Simulation summary

When Na2CrO4 [Cmcm] is calculated with r2SCAN, the modulus of rigidity is 22.1 GPa, the Young's modulus E is 57.0 GPa, the ν is 0.29, the calculated density is 2.84 g/cc, the incompressibility K is 43.7 GPa and the universal anisotropy is 0.99. When Na2CrO4 (Cmcm) is measured, the density is 2.71 g/cm³ (orthorhombic).
We ran r2SCAN on Pd2AsO4 [P-1] and found that its modulus of rigidity is 37.1 GPa, its Young's modulus E is 91.3 GPa, its ν is 0.23, its calculated density is 6.39 g/cc, its incompressibility K is 48.6 GPa and its universal anisotropy is 1.6.
When Ni2MnRhO6 [R3] is calculated with r2SCAN+U, the modulus of rigidity is 102 GPa, the Young's modulus E is 264 GPa, the ν is 0.29, the calculated density is 6.31 g/cc, the incompressibility K is 209 GPa and the universal anisotropy is 0.23.
We ran r2SCAN on Er5Ni3Al3Ge4 [Pmmn] and found that its modulus of rigidity is 74.1 GPa, its Young's modulus E is 181 GPa, its ν is 0.22, its calculated density is 8.53 g/cc, its incompressibility K is 109 GPa and its universal anisotropy is 0.22.
We ran r2SCAN on Hf3Ti3CoTe2 [P-62m] and found that its modulus of rigidity is 70.3 GPa, its Young's modulus E is 179 GPa, its ν is 0.27, its calculated density is 9.78 g/cc, its incompressibility K is 130 GPa and its universal anisotropy is 0.23.
We ran r2SCAN on Nb2VB2 [P4/mbm] and found that its modulus of rigidity is 192 GPa, its Young's modulus E is 460 GPa, its ν is 0.20, its calculated density is 7.30 g/cc, its incompressibility K is 257 GPa and its universal anisotropy is 0.05.
We ran r2SCAN on Ir2NiGa [P4/mmm] and found that its modulus of rigidity is 104 GPa, its Young's modulus E is 276 GPa, its ν is 0.32, its calculated density is 16.2 g/cc, its incompressibility K is 263 GPa and its universal anisotropy is 1.8.
When HfRhAu2 [P4/nmm] is calculated with r2SCAN, the modulus of rigidity is 58.7 GPa, the Young's modulus E is 159 GPa, the ν is 0.35, the calculated density is 16.4 g/cc, the incompressibility K is 178 GPa and the universal anisotropy is 0.74.
When Sc4AuGa3 [P4/mmm] is calculated with r2SCAN, the modulus of rigidity is 37.4 GPa, the Young's modulus E is 98.7 GPa, the ν is 0.32, the calculated density is 6.44 g/cc, the incompressibility K is 90.3 GPa and the universal anisotropy is 2.4.
We ran r2SCAN+U on NiSeO2 [P1] and found that its modulus of rigidity is 24.1 GPa, its Young's modulus E is 61.2 GPa, its ν is 0.27, its calculated density is 4.78 g/cc, its incompressibility K is 38.4 GPa and its universal anisotropy is 3.2.
When Ba2IrPdAl4 [Amm2] is calculated with r2SCAN, the modulus of rigidity is 29.3 GPa, the Young's modulus E is 75.4 GPa, the ν is 0.29, the calculated density is 5.80 g/cc, the incompressibility K is 56.3 GPa and the universal anisotropy is 1.5.
When HfZrZn2 [P4/mmm] is calculated with r2SCAN, the modulus of rigidity is 54.8 GPa, the Young's modulus E is 143 GPa, the ν is 0.30, the calculated density is 9.24 g/cc, the incompressibility K is 120 GPa and the universal anisotropy is 1.6.
When genthelvite (Zn4Be3Si3O12S) is calculated with r2SCAN, the modulus of rigidity is 59.5 GPa, the Young's modulus E is 156 GPa, the ν is 0.31, the calculated density is 3.73 g/cc, the incompressibility K is 136 GPa and the universal anisotropy is 0.09. Measurements on it find a density of 3.62 g/cm³ (genthelvite, measured specific gravity).
When Ba2RhP [R3m] is calculated with r2SCAN+rVV10, the modulus of rigidity is 5.9 GPa, the Young's modulus E is 16.3 GPa, the ν is 0.38, the calculated density is 4.94 g/cc, the incompressibility K is 19.8 GPa and the universal anisotropy is 18.
When InWO2 [C2/m] is calculated with r2SCAN+U, the modulus of rigidity is 23.5 GPa, the Young's modulus E is 65.0 GPa, the ν is 0.38, the calculated density is 9.28 g/cc, the incompressibility K is 87.0 GPa and the universal anisotropy is 19.
When Ta2Co2Pd [P4/mbm] is calculated with r2SCAN, the modulus of rigidity is 109 GPa, the Young's modulus E is 281 GPa, the ν is 0.29, the calculated density is 13.8 g/cc, the incompressibility K is 223 GPa and the universal anisotropy is 0.03.
When TiCuP2 [P4/nmm] is calculated with r2SCAN, the modulus of rigidity is 71.7 GPa, the Young's modulus E is 183 GPa, the ν is 0.28, the calculated density is 5.30 g/cc, the incompressibility K is 137 GPa and the universal anisotropy is 0.05.
We ran r2SCAN on HfAg2Zn3 [P6/mmm] and found that its modulus of rigidity is 58.6 GPa, its Young's modulus E is 151 GPa, its ν is 0.29, its calculated density is 9.87 g/cc, its incompressibility K is 121 GPa and its universal anisotropy is 0.14.
When V(BF4)2 [C2/m] is calculated with r2SCAN+U+rVV10, the modulus of rigidity is 11.3 GPa, the Young's modulus E is 29.0 GPa, the ν is 0.28, the calculated density is 2.96 g/cc, the incompressibility K is 15.5 GPa and the universal anisotropy is 4.5.
We ran r2SCAN on MnAu2Zn [Fm-3m] and found that its modulus of rigidity is 24.9 GPa, its Young's modulus E is 70.1 GPa, its ν is 0.41, its calculated density is 13.3 g/cc, its incompressibility K is 126 GPa and its universal anisotropy is 9.8.
We ran r2SCAN+rVV10 on C22H42 [P-1] and found that its modulus of rigidity is 6.3 GPa, its Young's modulus E is 15.9 GPa, its ν is 0.26, its calculated density is 1.07 g/cc, its incompressibility K is 10.2 GPa and its universal anisotropy is 1.4.
When Pd4Pt2B [Fddd] is calculated with r2SCAN, the modulus of rigidity is 37.2 GPa, the Young's modulus E is 105 GPa, the ν is 0.41, the calculated density is 13.9 g/cc, the incompressibility K is 195 GPa and the universal anisotropy is 0.62.
We ran r2SCAN on SrGeWO6 [P312] and found that its modulus of rigidity is 48.2 GPa, its Young's modulus E is 126 GPa, its ν is 0.31, its calculated density is 6.05 g/cc, its incompressibility K is 98.5 GPa and its universal anisotropy is 1.6.
When TiNi3Ge2 [P63/mmc] is calculated with r2SCAN, the modulus of rigidity is 67.8 GPa, the Young's modulus E is 181 GPa, the ν is 0.33, the calculated density is 8.14 g/cc, the incompressibility K is 181 GPa and the universal anisotropy is 0.14.
We ran r2SCAN on La2Ni2Sn [P4/mbm] and found that its modulus of rigidity is 25.2 GPa, its Young's modulus E is 67.6 GPa, its ν is 0.34, its calculated density is 7.60 g/cc, its incompressibility K is 70.3 GPa and its universal anisotropy is 1.3.
When SrRu(PO4)2 [C2/m] is calculated with r2SCAN, the modulus of rigidity is 46.5 GPa, the Young's modulus E is 116 GPa, the ν is 0.25, the calculated density is 4.08 g/cc, the incompressibility K is 68.3 GPa and the universal anisotropy is 0.98.
We ran r2SCAN on CoGe2 [Pnnm] and found that its modulus of rigidity is 60.7 GPa, its Young's modulus E is 154 GPa, its ν is 0.27, its calculated density is 7.33 g/cc, its incompressibility K is 106 GPa and its universal anisotropy is 1.8. In the lab, CoGe2 (face-centered orthorhombic) shows a density of 7.5 g/cm³.
We ran r2SCAN on LiZrSe2 [P-3m1] and found that its modulus of rigidity is 38.3 GPa, its Young's modulus E is 93.5 GPa, its ν is 0.22, its calculated density is 5.26 g/cc, its incompressibility K is 55.5 GPa and its universal anisotropy is 0.25.
When Y2IrTe [R3m] is calculated with r2SCAN+rVV10, the modulus of rigidity is 34.6 GPa, the Young's modulus E is 90.6 GPa, the ν is 0.31, the calculated density is 7.83 g/cc, the incompressibility K is 78.7 GPa and the universal anisotropy is 0.35.
When SrAl2GeO6 [C2/c] is calculated with r2SCAN, the modulus of rigidity is 29.9 GPa, the Young's modulus E is 76.5 GPa, the ν is 0.28, the calculated density is 3.71 g/cc, the incompressibility K is 48.5 GPa and the universal anisotropy is 3.3.
When Ba2VS3F2 [Pnma] is calculated with r2SCAN, the modulus of rigidity is 21.6 GPa, the Young's modulus E is 55.9 GPa, the ν is 0.29, the calculated density is 4.14 g/cc, the incompressibility K is 43.4 GPa and the universal anisotropy is 0.42.
When Ba2Pd2Si [Fdd2] is calculated with r2SCAN, the modulus of rigidity is 16.8 GPa, the Young's modulus E is 45.3 GPa, the ν is 0.34, the calculated density is 6.61 g/cc, the incompressibility K is 45.7 GPa and the universal anisotropy is 1.1.